| Compound | Space group | Case | Method | Remark | Result |
|---|---|---|---|---|---|
| ordered InP0.8Sb0.2 | #119 | +1% [100] uniaxial strain | DFT-PBEsol | - | energy relative to the unstrained cell 0.632 meV/atom; uniaxial stress, positive in tension 0.764 GPa |
| KNaSbNbO6 | F-43m | +1.5% biaxial strain in the (110) plane | PET-OMAD-S (machine-learned potential) | - | energy relative to the unstrained cell 5.688 meV/atom; mean in-plane stress, positive in tension 4.760 GPa |
| ordered SnS1.5Te0.5 | #46 | +1.5% shear, axes [100] and [001] | MACE-MPA-0 (machine-learned potential) | - | energy relative to the unstrained cell 0.291 meV/atom; shear stress 0.230 GPa |
| tetragonal rutile SnO2 | - | +2% isotropic strain within the (001) plane | MACE-MPA-0 (machine-learned potential) | - | energy relative to the unstrained cell 7.901 meV/atom; mean in-plane stress, positive in tension 4.909 GPa |
| CuCoTa | #63 | +1.5% shear, axes [001] and [010] | PET-OMat-S (machine-learned potential) | - | energy relative to the unstrained cell 0.643 meV/atom; shear stress 1.055 GPa |
| Sn2GeSe3 | P-3m1 | +3% biaxial strain in the (10-10) plane | DFT-PBE | - | energy relative to the unstrained cell 13.38 meV/atom; mean in-plane stress, positive in tension 2.617 GPa |
| Ni2LuB2C | #139 | +1.5% [110] uniaxial strain | MACE-MPA-0 (machine-learned potential) | - | energy relative to the unstrained cell 2.021 meV/atom; uniaxial stress, positive in tension 4.008 GPa |
| ordered Si0.5Ge0.25Sn0.25 | #160 | +1.5% isotropic strain within the (10-10) plane | GFN1-xTB (tight binding) | - | energy relative to the unstrained cell 4.496 meV/atom; mean in-plane stress, positive in tension 1.897 GPa |
| spinel Al2MgS4 | - | -0.5% isotropic strain within the (001) plane | DFT-PBE | - | energy relative to the unstrained cell 0.243 meV/atom; mean in-plane stress, positive in tension -0.413 GPa |
| Tl2TaNbO6 | P4/mmm | +3% uniaxial strain along [110] | DFT-r2SCAN | doubtful: it includes the strain energy of another functional's geometry | energy relative to the unstrained cell 4.805 meV/atom |
| cubic CaF2 | - | +1% [001] uniaxial strain | revPBE+D3(BJ) | - | energy relative to the unstrained cell 0.593 meV/atom; uniaxial stress, positive in tension 1.341 GPa |
| ε-FeSi | #198 | -1% [001] uniaxial strain | DFT-PBE | - | energy relative to the unstrained cell 1.145 meV/atom; uniaxial stress, positive in tension -3.285 GPa |
| Al2Ga2InScN6 | #8 | -0.5% isotropic strain within the (100) plane | MACE-MPA-0 (machine-learned potential) | - | energy relative to the unstrained cell 0.510 meV/atom; mean in-plane stress, positive in tension -1.315 GPa |
| ordered K0.5Na0.5MgAs | #99 | +3% biaxial (100) strain at constant perpendicular cell length | PET-OMAD-S (machine-learned potential) | - | energy relative to the unstrained cell 9.343 meV/atom; mean in-plane stress, positive in tension 1.822 GPa |
| VTaTi2C4 | #12 | -4.5% isotropic strain within the (001) plane | SevenNet-l3i5 (machine-learned potential) | - | energy relative to the unstrained cell 76.63 meV/atom; mean in-plane stress, positive in tension -27.86 GPa |
| BiPb11 | #25 | -0.8% [001] uniaxial strain | optB88-vdW | doubtful: the k-mesh, or the interpolation on it, may be too coarse | energy relative to the unstrained cell 0.268 meV/atom; uniaxial stress, positive in tension -0.392 GPa |
| ordered InP0.25As0.5Sb0.25 | #38 | +6.75% shear, axes [001] and [100] | DFT-PBEsol | - | energy relative to the unstrained cell 13.55 meV/atom; shear stress 2.231 GPa |
| SnTlIn2Ti12 | #187 | +2.25% strain along [0001], no Poisson relaxation | r2SCAN+SOC | doubtful: it includes the strain energy of another functional's geometry | energy relative to the unstrained cell -1.246 meV/atom |
| BaCl2 | #62 | -2.4% isotropic strain within the (001) plane | PET-OMAD-S+D3(BJ) (machine-learned potential) | - | energy relative to the unstrained cell 5.712 meV/atom; mean in-plane stress, positive in tension -1.448 GPa |
| TiCrCN | #47 | +1.2% isotropic strain within the (001) plane | PET-OMat-S (machine-learned potential) | - | energy relative to the unstrained cell 4.190 meV/atom; mean in-plane stress, positive in tension 5.904 GPa |
| Al5B2P7 | #44 | +3% isotropic strain within the (001) plane | PET-OMat-S+D3(BJ) (machine-learned potential) | - | energy relative to the unstrained cell 15.67 meV/atom; mean in-plane stress, positive in tension 4.604 GPa |
| NiFe2 | #139 | -0.8% isotropic strain within the (001) plane | MACE-MPA-0 (machine-learned potential) | - | energy relative to the unstrained cell 1.008 meV/atom; mean in-plane stress, positive in tension -1.776 GPa |
| WSe3 | #113 | +1.6% biaxial (001) strain at constant perpendicular cell length | GFN1-xTB (tight binding) | doubtful: it relaxed to a cell whose proportions differ from the given one's by over 8% | energy relative to the unstrained cell 1.212 meV/atom; mean in-plane stress, positive in tension 0.354 GPa |
| ordered LiTa0.5Nb0.5O3 | #146 | +2.4% [11-20] uniaxial strain | PET-OMat-S+D3(BJ) (machine-learned potential) | - | energy relative to the unstrained cell 3.380 meV/atom; uniaxial stress, positive in tension 4.267 GPa |